Ru4Rh (P-3m1), Pt_{Ru} defect (site 1 of 4), 4.17% Pt doping by r²SCAN => density of states within about 0.4 eV of the Fermi level 0.926 states/eV per atom
MgHf2C (R3m), Cl_{C} defect, 1 out of 7 by MS0 => density of states within about 0.4 eV of the Fermi level 0.570 states/eV per atom
Zr3Co2Cu3 (P-62m), (10-10) surface, 17.0 Å film by HSE06 => calculated band gap 0.0 eV
Ru3CuAl2 (P-3m1), (11-20)-oriented surface, 8.4 Å thick film by PBEsol => work function 4.8 eV
SrCuO2 (Cmcm), (100) surface, 8.9 Å film by PBEsol => surface energy 1.0 J/m2
HfTiS2Se2 (P2/m), neutral Se-on-S antisite, 24-atom cell, from the pure elements by r²SCAN+D3(BJ) => formation energy 0.4 eV
B27 YCu by r²SCAN+rVV10 => density of states within about 0.4 eV of the Fermi level 0.688 states/eV per atom
BaMgAg2In2 (P-3m1) by LDA => formation energy -0.3 eV/atom
HfSe3 (P21/m), Cu substituting for Hf, 1 in 8 by HSE06 => calculated widest gap near the Fermi level 0.620 eV, calculated gap between filled and empty levels 0.000 eV [measured: undoped HfSe3 (ZrSe3 type, P21/m): optical gap = 1.02 eV (diffuse reflectance spectroscopy)]
Ti6Ru5Ir (Immm), (001) surface, 6.5 Å film by HISS => calculated band gap 0.0 eV
ordered Cd0.8Zn0.2Se0.2Te0.8 (Cm), V_{Cd}^0 defect (site 3 of 4), 30-site supercell by HSE06 (remark: doubtful: the moment doesn't fit the electron count, so bands are partly filled on this k-mesh) => calculated widest gap near the Fermi level 1.362 eV, calculated gap between filled and empty levels 0.000 eV, net spin moment of the cell 1 μB, largest spin moment on one atom 0.276 μB
Ga2AlB3As6 (P1), P_{As} defect (site 5 of 6), 1 out of 24 by PBEsol (remark: doubtful: the cell isn't fully relaxed) => substitution energy -0.4 eV
Ti5Ge3O (P6_3/mcm), Zr_{Ti} defect (8-fold site), 1 out of 20 by mBEEF => density of states within about 0.4 eV of the Fermi level 0.546 states/eV per atom
BaCuGe3 (I4mm) by PBEsol+SOC (remark: doubtful: it includes the strain energy of another functional's geometry) => formation energy -0.4 eV/atom
CrPS3Te (C2/m), nanosheet, 1L by HSE06 => electron affinity 4.8 eV
SrReF6 (R-3) by PBEsol => lattice constant a 6.060 Å, lattice constant c 15.06 Å